Calculated properties

Y₃CaSr₃Se₈ (space group R3̄m, #166); r2SCAN+rVV10 (remark: metallic, and in good metals electrons carry most of the heat); bulk/shear modulus ratio: 1.58; longitudinal wave velocity: 4.62 km/s; transverse sound velocity: 2.70 km/s; average speed of sound: 3.00 km/s; Debye temperature TD: 294 K; lower limit of lattice thermal conductivity: 0.60 W m-1 K-1
AuPd₄La₂As₃ (space group P4̄m2, #115); r2SCAN; interband contribution to ε2 at 0.5 eV: 71; interband contribution to ε2 at 0.75 eV: 29; interband contribution to ε2 at 1 eV: 21; interband contribution to ε2 at 1.25 eV: 20; interband contribution to ε2 at 1.5 eV: 18; interband contribution to ε2 at 2 eV: 13
Cu₃RhSr₂Sb₄ (space group P4̄m2, #115); r2SCAN; average Bader volume per Sr atom: 19.3 Å3; average Bader volume per Rh atom: 22.4 Å3; average Bader volume per Cu atom: 16.6 Å3; average Bader volume per Sb atom: 28.3 Å3
Al₂Ga₃Zn₃ (space group P1̄, #2); r2SCAN; bulk modulus: 62 GPa